DFT results

Compound & Space group & Case & Method & Remark & Result & lab value \\
\hline
Cs2SnF6 & P-3m1 & - & HSE & - & magnetic moment per atom 0.00 Bohr magnetons per atom & - \\
MoLaN3 & C2/c & temperature: 300, mass of: La, mass: 88.9 & Boltzmann equation in the hybrid HSE06, with La's mass set to 88.9 & - & direction-averaged lattice thermal conductivity κ_lat at 300 K from the HSE06 phonon BTE with one element's atomic mass altered 3.99 W/m·K; κL along the highest-κL direction with one element's mass modified (BTE, HSE06, 300 K) 5.57 W/m·K; smallest principal value of the HSE06 BTE lattice thermal conductivity tensor at 300 K with the mass of one element artificially altered 2.92 W/m·K; ratio of maximum to minimum directional lattice thermal conductivity at 300 K from the Boltzmann transport equation with HSE06 and a modified atomic mass for one element 1.91; isotopically pure κ_lat at 300 K (orientational average, phonon BTE, HSE06, mass substitution on one element) 4.01 W/m·K; mean frequency-normalised phonon broadening at 300 K from HSE06 Boltzmann transport with one element's atomic mass artificially changed 2.20 % & - \\
half-Heusler SnPtZr & - & - & HSE & - & calculated band gap 1.30 eV & - \\
polar orthorhombic HfO2 & Pca2_1 & - & r²SCAN & - & κL along a at 300 K (BTE, r2SCAN) 10.26 W/m·K; b-axis lattice thermal conductivity at 300 K from the Boltzmann transport equation with r2SCAN 10.44 W/m·K; lattice thermal conductivity along [001] at 300 K obtained by solving the BTE with r2SCAN force constants 12.37 W/m·K; phonon mean free path at which the normalized cumulative κL reaches 0.5 (BTE with r2SCAN, T = 300 K) 44.8 nm; Tr(κL)/3 of the isotopically pure material at 300 K (BTE, r2SCAN functional) 11.07 W/m·K; Γ_4ph/Γ_total of heat-carrying phonons at 300 K (r2SCAN, BTE) 2.7 % & HfO2 (monoclinic, P21/c): thermal conductivity = 1.67 W/(m K) (311 K); HfO2 (phase not stated): thermal conductivity = 1.14 W/(m K) (298 to 698 K) \\
CdHg2Se3 & Imm2 & temperature: 300, grain: 20 & r²SCAN & without scattering by electrons & maximum directional lattice thermal conductivity at 300 K from the Boltzmann transport equation with r2SCAN 0.70 W/m·K; Tr(κL)/3 of the isotopically pure material at 300 K (BTE, r2SCAN functional) 0.61 W/m·K; κL along a at 300 K (BTE, r2SCAN) 0.54 W/m·K; b-axis lattice thermal conductivity at 300 K from the Boltzmann transport equation with r2SCAN 0.70 W/m·K; lattice thermal conductivity along [001] at 300 K obtained by solving the BTE with r2SCAN force constants 0.57 W/m·K & - \\
BiP5 & P2_1 & temperature: 300 & HSE & - & lattice thermal conductivity (LTC) along the highest-LTC direction, HSE06-BTE, 300 K 4.10 W/m·K; κL,avg (300 K, isotopically pure, BTE, HSE06) 3.00 W/m·K; proportion of heat-carrying phonon scattering due to 4-phonon interactions at 300 K (Peierls-Boltzmann equation, HSE06 hybrid functional) 8.0 %; mean free path above which phonons carry half of the heat at 300 K (Boltzmann transport, HSE06) 45.9 nm; aa component of the lattice thermal conductivity tensor at 300 K (phonon Boltzmann equation, DFT-HSE06) 2.09 W/m·K; HSE06 phonon thermal conductivity in the b direction at 300 K from Boltzmann transport theory 4.10 W/m·K & - \\
WB4 & P6_3/mmc & (10-10) face & r²SCAN & - & surface energy per unit area 2.97 J m-2 & - \\
RhFeMn6 & P4/mmm & (110) face & r²SCAN & - & surface energy per unit area 2.03 J m-2 & - \\
Fe4Co8GaSi3 & R-3m & - & r²SCAN & - & magnetic moment per atom 1.44 Bohr magnetons per atom & - \\
Ba4Sn2Bi5 & P2/m & - & r²SCAN+rVV10 & - & average volume per atom 37.5 A^3/atom & - \\
CaMg2As2 & P-3m1 & - & DD-r²SCANH with spin-orbit coupling & - & excess of the smallest direct bandgap over the fundamental bandgap at the DD-r2SCANH level 0.64 eV & - \\
IrSb2 & P2_1/c & temperature: 300 & HSE & - & lattice thermal conductivity (LTC) along the highest-LTC direction, HSE06-BTE, 300 K 23.71 W/m·K; κL,avg (300 K, isotopically pure, BTE, HSE06) 22.21 W/m·K; proportion of heat-carrying phonon scattering due to 4-phonon interactions at 300 K (Peierls-Boltzmann equation, HSE06 hybrid functional) 3.2 %; mean free path above which phonons carry half of the heat at 300 K (Boltzmann transport, HSE06) 116.8 nm; aa component of the lattice thermal conductivity tensor at 300 K (phonon Boltzmann equation, DFT-HSE06) 21.27 W/m·K; HSE06 phonon thermal conductivity in the b direction at 300 K from Boltzmann transport theory 22.89 W/m·K & - \\
InZnAgTe3 & Cm & - & r²SCAN & - & maximum directional lattice thermal conductivity at 300 K from the Boltzmann transport equation with r2SCAN 2.84 W/m·K; κL(isotopically pure)/κL(natural) − 1 (r2SCAN, 300 K) 0.61 % & - \\
Mo2La5O12 & C2 & - & r²SCAN+U & - & magnetic moment per atom 0.00 Bohr magnetons per atom & - \\
fluorite-type Al2Au & - & - & the Boltzmann equation for a metal (on r²SCAN's electron-phonon coupling, with PBEsol's spin-orbit correction) & - & electron mean free path at 300 K 16.8 nm; intrinsic (phonon-limited) resistivity ρ at 300 K 7.16 μΩ cm; r2SCAN resistivity of a square wire of width 8 nm at 300 K, including any spin-orbit correction 17.5 μΩ cm; τ_Drude (300 K, r2SCAN, SOC-corrected where applicable) 13.8 fs; ratio of worst-direction to best-direction resistivity in r2SCAN, after any SOC correction 1.00; electrical resistivity due to phonon scattering at 300 K in the direction of highest conductivity (r²SCAN plus any spin-orbit coupling correction) 7.16 μΩ cm & resistivity = 8 μΩ cm \\
PaCs2F7 & C2/c & - & TASK & - & calculated TASK lowest direct band gap minus fundamental band gap 0.00 eV & - \\
ReCrSrO6 & P312 & - & Boltzmann equation in r²SCAN & without scattering by spins & lattice thermal conductivity anisotropy κ_max/κ_min at 300 K (r2SCAN) 1.59; r2SCAN phonon thermal conductivity κph in the direction of poorest heat conduction at 300 K 3.17 W/m·K; directionally averaged lattice thermal conductivity κL at 300 K from the r2SCAN phonon BTE 4.41 W/m·K & - \\
Cu2Ba3O5 & Immm & - & r²SCAN+U & - & phonon mean free path at 50% cumulative lattice thermal conductivity at 300 K (BTE, r2SCAN+U) 30.4 nm; four-phonon scattering fraction for heat-carrying modes at 300 K from the Boltzmann transport equation with r2SCAN+U 4.6 % & - \\
ordered In0.75Ga0.25Bi & P-43m & - & r²SCAN+rVV10 & - & spin polarization P of the electric current (P < 0 for minority spin) 0.00 %; root mean square Fermi velocity 5.33 10⁵ m/s; minimum plasma energy ħω_p over all directions 3.45 eV; ρλ figure of merit 24.4 10⁻¹⁶ Ω m²; ρ × λ (best axis) 24.4 10⁻¹⁶ Ω m²; resistivity × electron MFP, worst axis 24.4 10⁻¹⁶ Ω m² & - \\
AgGe2Te3 & C2/m & temperature: 300 & Boltzmann equation in r²SCAN+rVV10 & - & mean phonon Γ/ω (r2SCAN+vdW, 300 K) 11.3 % & - \\
AlZn2Hf & P4/mmm & - & r²SCAN & - & average volume per atom 16.1 A^3/atom & - \\
tetradymite-type Sb2Te2S & - & temperature: 600, bands: hse06, carriers: holes, doping: 19 & r²SCAN's bands fitted to HSE06's (with spin-orbit coupling) & - & band gap used in the calculation (HSE06 with spin-orbit coupling) 0.36 eV & - \\
ThCoGe2 & Cmcm & - & Eliashberg theory (on r²SCAN's linear response, with PBEsol's spin-orbit correction) & - & Sommerfeld coefficient γ (r2SCAN, SOC-corrected where applicable) 6.94 mJ/(mol K²); anisotropic Migdal–Eliashberg critical temperature Tc (r²SCAN, SOC-corrected where applicable) 0.6 K; electron-phonon coupling constant 0.43; superconducting Tc within the isotropic approximation to Eliashberg theory 0.4 K; r2SCAN London penetration depth λL in the clean limit, including any SOC correction 61 nm; r2SCAN superconducting coherence length in the clean limit, including any spin-orbit correction 1093 nm & - \\
Ag2SiS3 & P2_1/c & - & GGA-PBEsol & - & calculated direct gap Eg^dir 1.49 eV & - \\